Computed values

With r2SCAN+rVV10+SOC, we obtain for intermetallic Ru4Pt (10-10) (No. 194) (9.4 Å slab) a density of electronic states g(E) within roughly 0.2 eV on either side of the Fermi level of 1.212 states/eV per atom. Calculations on intermetallic Au2Cu2Sn (100) (No. 127) (10.4 Å slab) with LDA (remark: doubtful: it includes the strain energy of another functional's geometry) yield an E_surf of 1.51 J/m². Calculations on the magnesium yttrium telluride MgY4Te5 (No. 87) with HSE06 yield a density of electronic states g(E) within roughly 0.4 eV on either side of the Fermi level of 0.509 states/eV per atom. With MS0, we obtain for neutral hydrogen in an interstitial position in yttrium manganese tin oxide Y2MnSnO6 (No. 146) (cell size N_atoms = 40) a total magnetic moment per cell of 19 Bohr magnetons and a largest on-site spin moment of 4.522 Bohr magnetons. With HSE06, we obtain for the (110) surface of lead tin sulfide Pb4SnS5 (No. 87) (13.1 Å slab) a computed minimum direct band gap of 1.763 eV. Calculations on tantalum on the germanium site in dinickel germanide (No. 194) (substitution level 1/12) with PBEsol yield a density of electronic states g(E) within roughly 0.4 eV on either side of the Fermi level of 0.559 states/eV per atom. Calculations on intermetallic Nb6MoRu (100) (No. 139) (6.8 Å slab) with HSE06 yield a computed electronic band gap of 0.00 eV. With HSE06+D3(BJ), we obtain for SnAsSe3 (No. 186) a computed electronic band gap of 0.00 eV. Calculations on gallium on the palladium site in delafossite CoPdO2 (No. 166) (substitution level 1/7) with r2SCAN+SOC yield a density of electronic states g(E) within roughly 0.4 eV on either side of the Fermi level of 0.178 states/eV per atom. Calculations on the (110) surface of full-Heusler TiMn2Ge (Fm-3m) (6.1 Å film) with r2SCAN (remark: doubtful: it includes the strain energy of another functional's geometry) yield an E_surf of 1.47 J/m². With r2SCAN+D3(BJ)-ATM+SOC, we obtain for silicon on the carbon site in MAX-phase GaMo2C (substitution level 1/8) a density of electronic states g(E) within roughly 0.4 eV on either side of the Fermi level of 0.506 states/eV per atom. Calculations on the (010) surface of palladium germanide Pd3Ge (No. 62) (11.6 Å slab) with PBEsol yield a computed electronic band gap of 0.00 eV. Calculations on the (100) surface of barium bismuth iodide Ba4BiI5 (No. 71) (10.3 Å slab) with r2SCAN yield an average nearest-neighbor distance ⟨d_NN⟩ of 3.405 Å, an extent of the slab's atomic coordinates along the surface normal of 8.210 Å and a smallest interatomic separation of 3.292 Å. With r2SCAN, we obtain for Ta8Ru (I4/mmm) a volume per atom of 17.5 Å^3/atom. With r2SCAN, we obtain for a neutral tellurium vacancy defect in manganese silicon telluride (No. 163) (44 atoms per supercell, pure elements as reference) (remark: not the ground state) a formation energy E_f of 1.89 eV. Calculations on intermetallic V3Mn2Co (110) (No. 123) (8.1 Å slab) with r2SCAN (remark: doubtful) yield a density of electronic states g(E) within roughly 0.2 eV on either side of the Fermi level of 0.861 states/eV per atom, a spin polarization near E_F of -21.09 % and a largest on-site spin moment of 2.524 Bohr magnetons.